Calculated properties

r2SCAN predicts that ordered Ba0.5Sr0.5Au5 (Pmmm) has an abs(C_Q) for Sr of 45.6 MHz and a highest ν_NQR(Sr) of 7.59 MHz.

HSE06 predicts that ordered PuI0.5Br1.5 (C2/m) has a calculated band gap E_g of 0.00 eV.

r2SCAN gives MgIrCuZn (F-43m) a 450 nm reflectance of 53 %, a 550 nm reflectance of 64 %, a 633 nm reflectance of 66 % and a 650 nm reflectance of 66 %.

r2SCAN+rVV10 shifted to the HSE06 gap gives BaCaZnP2 (Cmc21) a refractive index n_a at 589 nm of 3.55, a RI at 589 nm (along b) of 3.82 and a n (E ∥ c, λ = 589 nm) of 3.34.

r2SCAN gives Au4GeP10 (R3m) an electronic DOS at the Fermi energy of 0.098 per eV per atom.

r2SCAN+rVV10 gives AlTe (P-3m1) a CBM effective mass of 0.41 m₀.

r2SCAN predicts that LaIrPdSb2 (P4/nmm) has an imaginary dielectric function ε_2 (interband only) at 0.5 eV of 47, an imaginary dielectric function ε_2 (interband only) at 0.75 eV of 23, an imaginary dielectric function ε_2 (interband only) at 1 eV of 18, an imaginary dielectric function ε_2 (interband only) at 1.25 eV of 15, an imaginary dielectric function ε_2 (interband only) at 1.5 eV of 13 and an imaginary dielectric function ε_2 (interband only) at 2 eV of 11.

r2SCAN predicts that LaCuO3 (R-3c) has an abs(C_Q) for Cu of 0.983 MHz, a highest ν_NQR(Cu) of 0.492 MHz, a main component V_zz of the EFG tensor at O of 12.0 ×10²¹ V/m², a (V_xx − V_yy)/V_zz at the O site of 0.02, an abs(C_Q) for O of 7.46 MHz and a highest ν_NQR(O) of 2.24 MHz.

r2SCAN+rVV10 gives BiSc5Te4 (Immm) an imaginary dielectric function ε_2 (interband only) at 3 eV of 7.1 and an imaginary dielectric function ε_2 (interband only) at 5 eV of 9.0.

r2SCAN predicts that LaPtZn2Ge (Imm2) has a plasma frequency of 4.90 eV, a Fermi-surface rms average of v_F of 6.22 ×10⁵ m/s, a ρ·λ of 13.8 ×10⁻¹⁶ Ω m², a lowest Drude plasma frequency of 4.57 eV, a highest plasma frequency ω_p in any direction of 5.31 eV and a ρ × λ (best axis) of 11.5 ×10⁻¹⁶ Ω m².

r2SCAN predicts that Pd3CuAl4 (P4/mmm) has a Re ε_r at 633 nm wavelength of -5.0 and an Im(ε) at 633 nm of 7.0.

r2SCAN gives MgPtAl3 (Pnma) a volume per atom of 17.7 Å3/atom.

r2SCAN gives FeNiCu (Imm2) an electronic DOS at the Fermi energy of 0.48 per eV per atom.

r2SCAN+U shifted to the HSE06 gap predicts that MgZn2Mn3O8 (P1) has a principal refractive index at 589 nm (35° from b) of 2.21, a principal refractive index at 589 nm (axis inclined 58° to c) of 2.33 and a refractive index n at 25° from [100] (λ = 589 nm) of 2.39.

r2SCAN+rVV10 gives C10H16ClN2S4Sb (P-1) a number of electrons in occupied 3p states per Cl atom of 5.6 and a VBM-referenced center of mass of the occupied Cl 3p partial DOS of -1.46 eV.

r2SCAN predicts that AgMnTaS4 (Imma) has an electronic DOS at the Fermi energy of 0.23 per eV per atom.

r2SCAN predicts that Hf2Ti3Bi2 (C2/m) has a magnetic moment per atom of 0.00 μB/atom.

r2SCAN gives Ag5InSn2 (I4/mmm) a formation enthalpy of 0.07 eV/atom.

r2SCAN+rVV10 gives Cs3OCl (Pnma) a density of states effective mass for electrons of 0.38 m₀, a 300 K effective density of conduction-band states N_C of 5.9e+18 cm^-3, an energy distance from the lowest conduction band to the next of 0.19 eV, a hole eff. mass of 10 m₀, a density of states effective mass of holes of 18 m₀ and an effective density of states at the valence band edge at room temperature of 1.8e+21 cm^-3.

r2SCAN predicts that Y6NSe3S2 (C2/m) has an average net Bader charge per Y atom of 1.71 e, an average net Bader charge per N atom of -2.15 e, an average net Bader charge per Se atom of -1.51 e and an average net Bader charge per S atom of -1.79 e.

r2SCAN with spin–orbit coupling predicts that CuAu-ordered CuInTe2 (P-4m2) has a depth of the split-off band below the valence-band maximum of 0.50 eV, a valence-band spin splitting of 0.00 meV, a k-linear spin-splitting coefficient of the valence band of 0.15 eV Å, a SOC-induced conduction-band spin splitting of 0.00 meV and a k-linear conduction-band spin-splitting coefficient of 0.11 eV Å.

r2SCAN predicts that BaNiGa (P213) has a number of electrons in occupied 5p states per Ba atom of 5.9, a barium 5p band centre (filled states only, Fermi level at zero) of -13.72 eV, a number of electrons in occupied 3d states per Ni atom of 9.0, a nickel 3d band centre (filled states only, Fermi level at zero) of -1.56 eV, a number of electrons in occupied 4s states per Ga atom of 1.5 and a gallium 4s band centre (filled states only, Fermi level at zero) of -6.15 eV.

r2SCAN gives Y5Ni19 (R-3m) a magnetic moment per atom of 0.23 μB/atom.

r2SCAN+U shifted to the HSE06 gap predicts that NiInTeO6 (P42nm) has a n_∞ of 2.52, an ε_inf of 6.34, a refractive index at 589 nm of 2.86, a long-wavelength Δn of 0.497, a Δn(589 nm) of 0.870 and an energy at which direct absorption first reaches 1 per micrometre of 1.76 eV.